Simulation summary

At the DFT (PBEsol) level, a free-standing 3.05 nm thick (110) film of Pt [Fm-3m] (22 atomic layers) (remark: this method missed its lab check on elements' work functions) shows a workfunction ϕ of 5.41 eV.
According to PBE0-D3(BJ), gaseous InMe2(CH2SiMe3) has a shortest In-C distance, centre to ligand of 2.163 Å, a longest center-to-ligand In-C distance of 2.168 Å, an IAO atomic charge at the In center of 0.98 e and a QTAIM charge on the central In of 1.24 e.
According to rev-vdW-DF2, CH2NHC adsorbed on Ni(111) has a shortest adsorbate-to-substrate C–Ni bond distance of 1.82 Å, a shortest adsorbate-to-substrate N–Ni bond distance of 2.15 Å, a longest C–N bond in the adsorbed species of 1.47 Å, a length of the N–H bond in the adsorbed state of 1.02 Å and a length of the C–H bond in the adsorbed state of 1.10 Å.
At the transition-state theory on HSE06-D3(BJ)//r2SCAN+rVV10 level, the reaction O-H* + Hf(NMe2)4 → O-Hf(NMe2)3* + HNMe2 (Hf(NMe2)4 = tetrakis(dimethylamido)hafnium) at a full inhibitor layer of butanethiol (bound by BuSH + OH* → C4H9S* + H2O; 5.2 per nm²) on a-InGaZnO$_{4}$ slab with 6.9 surface OH per nm² (10 Pa gas pressure, 1.16 nm² cell) (remark: not checked against measurements; from a constrained structure, not a true saddle; one patch of a glass that a learned potential made; the slab has a lower form; with estimated vibrations) shows a log10 of the first-order rate constant for reaction of the adsorbed species, in s⁻¹, at 250 °C of -41.5.
According to ωB97M-V/C-PCM//B3LYP-D4, the aqueous cleavage of the Hf-O bond of Hf(OH)3-OZr(OH)3 (a cluster model of doped or mixed HfO2) by HF2⁻ (+3 explicit H₂O, c(etchant) = 1 mol/L, metal first coordinates the entering group, alternative to the most favorable path found) (remark: this method missed its lab check; the metal has fewer neighbors than in many solids, so may react far more easily than its film; the metal may hold too few waters; ωB97M-V's barriers on metals are below measured ones; forms with a further bridge, which can be much lower, were left out) has an overall free-energy barrier ΔG‡ (25 °C, largest climb from the reactants or any earlier minimum) of 71.7 kJ/mol.
According to DFT (PBEsol), wurtzite GaN alloyed with Mg at 2.08% of the metal sites and O at 2.08% of the non-metal sites (0 GPa, Ga$_{47}$MgN$_{47}$O quasirandom supercell, single configuration) (remark: not checked against measurements) has a static k value perpendicular to the c-axis at fixed strain of 10.09 and a κ$_{33}$ (static, fixed strain) of 11.22.
At the r2SCAN on HSE06 geometries level, substitutional Zn on the Si site (ZnSi) in quartz (SiO$_{2}$) [P3$_{2}$21] (charge -1, spin 1/2, about C2 symmetry, nucleus: Zn with 4 O at 1.84 to 1.86 Å, part of the defect, 1.84 Å from the atom with the most spin) shows a ⁶⁷Zn quadrupolar coupling constant C$_{Q}$ of -23.6 MHz and an atomic spin population (Voronoi partitioning) of 0.165 electrons.
At the transition-state theory with Eckart tunneling on CCSD(T)//ωB97X-D3(BJ) level, the addition channel of the gas-phase MoO$_{2}$I$_{2}$ + HCl reaction leading to MoO(OH)ClI$_{2}$ (remark: not checked against measurements; part of the path wasn't followed, so the barrier may be higher; may be far slower at low pressure; its basis overbinds saddles with such heavy atoms, so the barrier is probably too low) shows a log10 k$_{HPL}$ at 100 °C (k in cm³/molecule/s) of -22.4, a log10 k$_{HPL}$ at 200 °C (k in cm³/molecule/s) of -20.6, a log10 k$_{HPL}$ at 300 °C (k in cm³/molecule/s) of -19.3 and a log10 k$_{HPL}$ at 400 °C (k in cm³/molecule/s) of -18.4.
At the r2SCAN meta-GGA level, ZnO (P63mc) with Hf on 1.39% of the Zn sites (5.9×10²⁰ cm⁻³) (periodic array of neutral dopants, at the undoped r2SCAN lattice, no spin-orbit coupling) (remark: not checked against measurements) shows a Fermi velocity relative to that of the undoped band, corrected for supercell zone folding of 1, a band-unfolding weight on the Fermi surface of 98 %, a Hf character of the band at the Fermi surface of 0.6 % and a fraction of the band on the replaced host atom prior to doping, at the Fermi surface of 0.6 %.
At the r2SCAN meta-GGA level, an O atom (neighbours Ga at 1.87 Å (which has 4 O), Zn at 1.97 Å (2 O), Zn at 1.99 Å (4 O), Zn at 2.17 Å (4 O); 2.87 Å from the defect) at an O vacancy (charge +1; the missing O was bonded to 1 Ga and 2 Zn; nearest metals Zn at 1.5 Å, Ga at 2.0 Å, Zn at 2.8 Å, Ga at 3.0 Å and Zn at 3.1 Å) in amorphous Ga-Zn oxide (Ga:Zn = 2:1) (remark: not checked against measurements; a learned potential made the glass; this form is never the stable one in HSE06) shows a ¹⁷O a$_{iso}$ of -68.2 MHz, a smallest-magnitude ¹⁷O A-tensor principal component of -57.0 MHz, an intermediate-magnitude principal value of the ¹⁷O hyperfine tensor of -57.3 MHz and a ¹⁷O HFC tensor principal value of greatest magnitude of -90.3 MHz.
According to HISS, O-site F in amorphous In-Ga mixed oxide ([In]:[Ga] = 1:1) (at an O site with original bond lengths of 1.84 and 1.84 Å (Ga–O) and 2.18 Å (In–O)) (remark: a learned potential made the glass; not checked against measurements; one site in one model) has a reaction energy for filling the oxygen vacancy with ½F$_{2}$ (charge state 0 → +1, Fermi level at the CBM, negative if favorable) of -4.43 eV and a reaction energy for filling the oxygen vacancy with ½F$_{2}$ (charge state +2 → +1, Fermi level at the CBM, negative if favorable) of -4.50 eV.
At the PBEsol on HSE06 geometries level, interstitial Ga in zinc-blende GaP [F-43m] (charge 0, spin 1/2, about Cs symmetry, nucleus: P with 4 Ga at 2.35 to 2.36 Å, 5.31 Å from the atom with the most spin, mean of 2 alike) (remark: this charge is never the stable one; the state is in doubt) shows an atomic spin population (Voronoi partitioning) of 0.011 electrons.
At the r2SCAN+rVV10 level, an O atom (bonded to H and C, and to Al of the surface) of intact adsorbed EtOH on bare, unpassivated (10$\bar{1}$0) AlN (surface coverage 1.08 nm⁻²) (remark: at best metastable, as a reacted form is lower) shows a d_O-H of 0.97 Å, a d_O-C of 1.46 Å, a bond length between adsorbate O and surface Al of 1.90 Å and a Δz above the uppermost heavy atom of the adsorbate-free surface of 1.8 Å.
At the RPBE on r2SCAN geometries level, the recoil ejection of Br from the surface of H-passivated Si(111) (one H per top-layer Si) after substitution of Br for H at 2.6 nm⁻² (PKA: outermost Br with 1 Br–Si bond to the surface, direction: outward normal, cell: 1.15 nm², temperature: 0 K) (remark: the same calculation in r2SCAN missed its lab check on differences between elements' cohesive energies) shows a neutral Br removal energy at frozen geometry of 3.33 eV.
At the r2SCAN-D4//ωB97X-D3(BJ) level, the gas-phase abstraction Ru(EtCp)2 + CH3 → Ru(cyclo[C(CHCH3)CHCHCHCH])(EtCp) + CH4 (remark: the same calculation in ωB97M-V missed its lab check on transition metals' reaction enthalpies) shows an enthalpy of reaction at 298 K of -68.4 kJ/mol.
At the ωB97M-V//ωB97X-D3(BJ) level, the product complex for the gas-phase ligand-exchange reaction WCl$_{5}$ + SiH(CH$_{3}$)$_{3}$ → WHCl$_{4}$ + SiCl(CH$_{3}$)$_{3}$ (total electron spin 1/2) (remark: not checked against measurements; strong spin-orbit coupling is left out) shows an enthalpy relative to the separated reactants at 298 K of -68.9 kJ/mol.